DFT results

## gaseous InBr3(NH3)
PBE0-D3(BJ) results
In-Br bond distance, center to ligand: 2.472 Å
In-N bond distance, center to ligand: 2.295 Å
q_IAO of the central In: 0.80 e
Bader charge of the central In atom: 1.50 e

## gaseous [InBr]2
PBE0-D3(BJ) results
In-Br bond distance, center to ligand: 2.835 Å
q_IAO of the central In: 0.36 e
Bader charge of the central In atom: 0.67 e
M–M distance, where M is the central atom: 4.129 Å

## gaseous InBr3(PH3)
PBE0-D3(BJ) results
In-Br bond distance, center to ligand: 2.470 Å
In-P bond distance, center to ligand: 2.710 Å
q_IAO of the central In: 0.68 e
Bader charge of the central In atom: 1.41 e